First-principles data

α-cristobalite SiO2 (101) with silanol number αOH = 4.9 nm⁻² (single silanols), C atom (in a molecule with no bond to the surface; bonded to 2 H and 2 C; one of 2 alike) of intact adsorbed BuNH2, adsorbed at an areal density of 0.61/nm²
functional: HSE06 ΔSCF on r²SCAN+rVV10 geometries
remark: its lab check passed, but had no case like this
C 1s binding energy (referenced to the vacuum level of the adsorbate-free surface, calibrated to one measured line): 290.24 eV

(2×2)-O_hcp/Ru(0001) at θ_O = 0.25, C atom (bonded to O and W; one of 3 alike) of intact adsorbed W(CO)6, adsorbed at an areal density of 0.99/nm²
functional: RPBE ΔSCF on r²SCAN+rVV10 geometries
remark: its lab check passed, but had no case like this; at best metastable, as a reacted form is lower
binding energy of the C 1s photoemission line (zero at the Fermi level, calibrated using one measured line): 285.94 eV

clean Mo(110), C atom (bonded to H and 2 C, and to 2 Mo of the surface; one of 2 alike) of intact adsorbed Mo(C6H6)2, adsorbed at an areal density of 0.89/nm²
functional: PBEsol ΔSCF on r²SCAN+rVV10 geometries
remark: its lab check passed, but had no case like this; partly dissociated, with a bond stretched by over 18%; at best metastable, as a reacted form is lower
binding energy of the C 1s photoemission line (zero at the Fermi level, calibrated using one measured line): 284.37 eV

fluorinated monoclinic HfO2(-111), with 18.3 F per nm², C atom (bonded to H and 2 C) of intact adsorbed hexafluoroacetylacetone (enol), coverage 0.76 per nm²
functional: HSE06 ΔSCF on r²SCAN+rVV10 geometries
remark: its lab check passed, but had no case like this; the surface is metastable, as it has a lower form; a bond of the surface opens
C 1s binding energy (referenced to the vacuum level of the adsorbate-free surface, calibrated to one measured line): 291.83 eV